{"compound": "Cu2HgGeSeTe3", "space_group": "Cm", "method": "r2SCAN", "density of states within about 0.2 eV of the Fermi level [states/eV per atom]": 0.054}
{"compound": "Ni4BSi", "space_group": "P4/mmm", "method": "r2SCAN", "energy of formation [eV/atom]": -0.29}
{"compound": "Al₅As₃Se₃", "space_group": "Pmm2, No. 25", "system": "at 2 GPa", "method": "LDA", "calculated band gap [eV]": 1.12}
{"compound": "C₆Cl₂N₂S₄", "space_group": "P2₁/c, No. 14", "method": "LDA", "hole mass (harmonic mean over directions) [m_e]": 3.464}
{"compound": "LiNbIrGa", "space_group": "F4̄3m, No. 216", "method": "vdW-DF-C09", "elastic constant C44 [GPa]": 134.6, "Poisson's ratio (Hill average)": 0.293, "longitudinal speed of sound in a polycrystal [km/s]": 5.402, "transverse speed of sound in a polycrystal [km/s]": 2.923, "elastic Debye temperature [K]": 399.9}
{"compound": "Ga₂AlP₃", "space_group": "Cm, No. 8", "system": "Cm order with 39% unlike pairs", "method": "r2SCAN", "volume [Å³/atom]": 20.3}
{"compound": "CuNbO₃", "space_group": "C2/m, No. 12", "system": "+1.5% uniaxial strain along [001], other dimensions held", "method": "r2SCAN", "energy relative to the unstrained cell [meV/atom]": 1.567, "uniaxial stress, positive in tension [GPa]": 2.914}
{"compound": "Cs₂NpCl₆", "space_group": "Fm3̄m, No. 225", "method": "LDA+U", "net moment [μB/atom]": 0.33}
{"compound": "BiTlF₆", "space_group": "Fm3̄m, No. 225", "system": "+2.4% uniaxial strain along [001]", "method": "r2SCAN", "calculated band gap [eV]": 2.42}
{"compound": "ordered Sc₀.₆Ga₀.₄N", "space_group": "I4̄m2, No. 119", "system": "-3.6% biaxial strain in the (001) plane, other dimensions held", "method": "SCAN+rVV10", "hole mass (harmonic mean over directions) [m_e]": 0.960}
{"compound": "Zn₂Al", "space_group": "Immm, No. 71", "method": "r2SCAN", "density of states within about 0.4 eV of the Fermi level [states/eV per atom]": 0.306}
{"compound": "Pt7Co", "space_group": "Fm-3m", "system": "on the lattice of Ru7Co", "method": "PBEsol", "net moment [μB/atom]": 0.41}
{"compound": "Sr₃TiFe₂O₉", "space_group": "P4/mmm, No. 123", "system": "+1.6% uniaxial strain along [110]", "method": "PBEsol+SOC", "net moment [μB/atom]": 0.45}
{"compound": "CoPb", "space_group": "C2/m", "method": "PBEsol", "density of states within about 0.2 eV of the Fermi level [states/eV per atom]": 0.824}
{"compound": "Ni₅AgSe", "space_group": "P4/mmm, No. 123", "system": "on the lattice of Pd5AgSe", "method": "HISS", "density of states within about 0.2 eV of the Fermi level [states/eV per atom]": 0.725}
{"compound": "tungsten diselenide (WSe₂)", "space_group": "P6̄m2, No. 187", "method": "LDA", "mean electron mass [m_e]": 0.54}
{"compound": "H₅PCl₂", "space_group": "Imm2, No. 44", "method": "r2SCAN+D3(BJ)", "mean electron mass [m_e]": 0.50}
{"compound": "Cu2CoAl2", "space_group": "I4/mmm", "method": "PBEsol", "volume [Å³/atom]": 12.6}
{"compound": "ordered ZnS₀.₅Te₀.₅", "space_group": "I4̄2d, No. 122", "method": "Stillinger-Weber (force field)", "bulk modulus [GPa]": 91}
{"compound": "La₄BiS₇", "space_group": "P4̄m2, No. 115", "method": "PBEsol", "volume [Å³/atom]": 23.1}
{"compound": "IrBiS", "space_group": "P213", "system": "-3.6% uniaxial strain along [001], other dimensions held", "method": "r2SCAN+D3(BJ)+SOC", "remark": "doubtful", "hole mass (harmonic mean over directions) [m_e]": 0.376}
{"compound": "MnAuSe₄", "space_group": "P2/m, No. 10", "system": "spins parallel", "method": "HSE06", "largest spin moment on one atom [μB]": 3.705}
{"compound": "SmFe₂C₂", "space_group": "I4/mmm, No. 139", "system": "+3% biaxial strain in the (100) plane, other dimensions held", "method": "r2SCAN", "density of states within about 0.2 eV of the Fermi level [states/eV per atom]": 0.984, "spin polarisation near the Fermi level [%]": 60.16, "largest spin moment on one atom [μB]": 5.353}
{"compound": "Sc3As2Se", "space_group": "C2/m", "system": "C2/m order", "method": "PBEsol", "density of states within about 0.4 eV of the Fermi level [states/eV per atom]": 0.332, "energy relative to the Immm order [meV/atom]": 0.323}